First-principles data

With PBE, we obtain for Nb2C (P-3m1) (+0.75% uniaxial strain along [11-20]) a density of states N(E) averaged over approximately EF ± 0.2 eV of 0.444 states/eV per atom, an energy relative to the unstrained structure of 0.042 meV/atom and a uniaxial stress (tension positive) of 0.934 GPa.